* bare, unpassivated amorphous InGaZnO4, surface Zn atom (bonded to 3 O, and to C of the adsorbate; 0.9 Å below the adsorbate-free surface's top heavy atom) beside intact adsorbed GaEt3, coverage 0.86 per nm²: r2SCAN ΔSCF on r2SCAN+rVV10 geometries (remark: its lab check passed, but had no case like this; one small patch, and a learned potential made the glass; partly dissociated, with a bond stretched by over 18%; at best metastable, as a reacted form is lower) core-level Zn 2p3/2 binding-energy shift (relative to the substrate's own line) 0.49 eV, initial-state part of the Zn 2p3/2 shift (relative to the substrate's own line) 0.61 eV, final-state (screening) part of the Zn 2p3/2 shift (relative to the substrate's own line) -0.12 eV